compound & space group & case & functional & remark & result \\
\hline
(21$\bar{3}$4) twin interface in hcp Os & - & - & PBEsol + Landauer transport & the same calculation in r2SCAN missed its lab check & ASR (area-specific resistance) 0.885 fΩ m²; ⟨R⟩, average electron reflection probability 55.9 %; G/A (Landauer) 0.6318 ×10¹⁵ S/m² \\
reaction Si2H6* → 2 SiH3* on Si-terminated C54-TiSi2(111) precovered with 8.8 Si per nm² & - & lateral cell area: 1.36 nm² & RPBE//rev-vdW-DF2 & - & activation energy of the reverse reaction from the separately adsorbed products 1.94 eV; transition-state energy relative to the gas-phase reactant 1.33 eV \\
orthorhombic zirconium disilicide (ZrSi$_2$) & #63 & zirconium-on-silicon-site plus silicon monovacancy pair & RPBE & not checked against measurements & complex binding energy (Si vacancy and Zr on Si's site, positive if bound) 0.85 eV \\
aqueous-phase Ge–Ge cleavage reaction of Ge(GeH$_3$)(OH)$_2$-GeH$_3$ (a cluster model for Ge) with NH$_3$ & - & 1 M etchant, +3 explicit H2O, direct reaction, no adduct formed & ωB97M-V/C-PCM//B3LYP-D4 & this method missed its lab check; the change with temperature is unreliable; ωB97M-V's barriers for Ge and SiGe are far above those from measured etch rates & per-bond log10 TST rate (rate in s⁻¹) for 1 M etchant at T = 80 °C -8.6 \\
gaseous SbH2(SiMe3) & - & name: dihydrido(trimethylsilyl)antimony & r2SCAN-D4//ωB97X-D3(BJ) & not checked against measurements; the ion is at best metastable & EA_adiab -0.33 eV; anion VDE 1.01 eV \\
the gas-phase dissociation Rh(hfac)(C2H4)2 → Rh(hfac)(C2H4) + C2H4 & - & hfac: hexafluoroacetylacetonato & B2GP-PLYP-D3(BJ)//ωB97X-D3(BJ) & not checked against measurements & bond strength (BDE, 0 K) 2.01 eV \\
Si$_{36}$F$_8$O$_{68}$ model of FSG (SiOF) containing 7 atom % F & - & reaction Si-F + NH3 → Si-NH2 + HF of one molecule with one Si-F bond, at one 1.58 Å bond picked for a low transition state, with the attacked Si bonded to F at 1.58, O at 1.60, O at 1.61 and O at 1.62 Å, and the leaving F to Si at 1.58 Å, the 1st of 2 such & rev-vdW-DF2 on r2SCAN+rVV10 geometries & barely checked against measurements; the glass is a bond-switching model; other bonds change too; probably about 0.2 eV too low, to judge by coupled cluster on molecules; the highest of 2 saddles & relative TS energy ΔE$_{TS}$ (w.r.t. the gas-phase reactant and guest-free glass) 0.40 eV; reaction barrier measured from the molecule's most stable state beside the bond 0.53 eV \\
a-InGaZnO$_4$ cooled at a rate of 270 × 10¹² K/s & - & In atom (bonded to 6 O; to 5 O without the defect; 2.59 Å from the defect) at interstitial H (charge -1; as a hydroxyl; nearest metals Zn at 2.4 Å, Zn at 2.4 Å, In at 2.5 Å, Ga at 2.6 Å and In at 2.6 Å) & r²SCAN & such values missed their lab check, which had only other elements; a learned potential made the glass; metals trap two of the electrons, and in HSE06 such forms are almost never as stable as charge +1; the sign means little, as η is near 1 & ¹¹⁵In quadrupolar coupling constant C_Q -132 MHz; quadrupolar asymmetry 0.98 \\
dissociation of an isolated IrH(PF$_3$)$_3$ molecule into Ir(PF$_3$)$_3$ and H⁻ upon capture of a free electron & - & - & PBE0-D3(BJ)//ωB97X-D3(BJ) & not checked against measurements & thermochemical threshold E$_{th}$(0 K) 2.82 eV \\
Σ7 (41-50) twin boundary in WC-type MoP & - & - & r²SCAN & - & radius of the largest interstitial hole, to the nearest nucleus 2.16 Å \\
wurtzite AlN with Gd on 16.7% of the cation sites & - & (0001) film at -2% biaxial strain, one quasi-random Al40Gd8N48 cell, uniform polarization reversal through the layered hexagonal structure & HSE06 on r2SCAN+rVV10 geometries & not checked against measurements & ferroelectric switching barrier 545.0 meV per formula unit \\
a parallel bilayer of MoSe2 sliding from AbA BcB to AbA CaC stacking & - & under a vertical pressure of 4 GPa, sites lettered from the bottom, anions in capitals & rev-vdW-DF2 & the same calculation in r2SCAN+rVV10 missed its lab check; sensitive to the choice of valence shells & shear soliton width (Frenkel-Kontorova model) 2.35 nm \\
Ga-doped wurtzite Al$_{0.75}$Sc$_{0.25}$N with Ga on 8.33% of cation sites & - & (0001) film, -2% biaxial strain, Al$_{32}$Sc$_{12}$Ga$_4$N$_{48}$ SQS cell, homogeneous polarization switching via the h-BN-like structure & r2SCAN+rVV10 & this method missed its lab check; real films switch at far lower fields & ideal coercive field from the steepest point of the switching energy profile, forward 36.7 MV/cm; theoretical intrinsic coercivity from the steepest slope of the polarization-reversal path, backward 36.1 MV/cm \\
gas-phase dissociative electron attachment e⁻ + 4-CF3C6H4NH2 → C7H6F2N⁻ (SMILES Nc1ccc([C](F)F)cc1) + F & - & parent molecule: 4-(trifluoromethyl)aniline & r2SCAN-D4//ωB97X-D3(BJ) & not checked against measurements & thermochemical threshold E$_{th}$(0 K) 4.29 eV \\
Langmuir–Hinshelwood step H$_2$* + Br* → HBr* + H* on Al/Sc-terminated Al$_3$Sc(111) & - & - & r2SCAN+rVV10//rev-vdW-DF2 & the same calculation in rev-vdW-DF2 missed its lab check & E$_{act}$ vs. separately adsorbed reactants 1.40 eV \\
In-doped wurtzite AlN with In on 33.3% of cation sites & - & film orientation (0001), 0% biaxial strain, single quasi-random Al$_{32}$In$_{16}$N$_{48}$ supercell, lowest unconstrained path located for switching 48 formula units & PBEsol & not checked against measurements & ferroelectric switching barrier 93.7 meV per formula unit \\